Calculations on Cd4SSe3 [Pmn21] (at 6 GPa) with HSE06 yield a volume of 26 Å³/atom.

Calculations on monoclinic BeZnAt$_{4}$ [No. 5] with rVV10 yield a highest zone-center phonon frequency of the computed cell of 375.5 1/cm and a mixing energy relative to BeAt$_{2}$ and ZnAt$_{2}$ in the Ibam structure of 8.463 meV atom⁻¹.

With MACE-MPA-0+D3(BJ) (machine-learned potential), we obtain for Mg2BrI3 [Pm] (remark: without LO-TO splitting) a highest Γ-point phonon frequency of 275 1/cm.

Calculations on rhombohedral Hf$_{2}$InN [No. 160] with PBEsol yield an average DOS within approximately ±0.2 eV of the Fermi level of 0.377 states/eV per atom, an average electron speed at the Fermi level of 4.595 10⁵ m/s, a Voigt–Reuss–Hill shear modulus of 94.50 GPa, an E$_{VRH}$ of 235.6 GPa, an elastic stiffness coefficient c$_{11}$ of 286.8 GPa and an elastic stiffness coefficient c$_{12}$ of 74.86 GPa.

Calculations on tetragonal ScPtRhZn [No. 119] with HSE06 yield a minimum optical phonon frequency ω$_{min}$ at the Γ point (imaginary modes negative) of 143.1 1/cm.

Calculations on orthorhombic Pb$_{3}$S$_{2}$Se [No. 71] with optB88-vdW yield a formation enthalpy of -0.7 eV atom⁻¹.

With Stillinger-Weber (force field), we obtain for trigonal Cd$_{5}$HgS$_{4}$Te$_{2}$ [No. 156] a Voigt–Reuss–Hill shear modulus of 27.56 GPa, an E$_{VRH}$ of 70.64 GPa, an elastic stiffness coefficient c$_{11}$ of 89.53 GPa, an elastic stiffness coefficient c$_{12}$ of 35.66 GPa, an elastic stiffness coefficient c$_{13}$ of 33.67 GPa and an elastic stiffness coefficient c$_{33}$ of 100.4 GPa.

Calculations on zircon-type HfSiO$_{4}$ with HSE06 yield a computed bandgap of 7.2 eV. As measured, HfSiO4 (amorphous) has a band gap of 6.0 eV.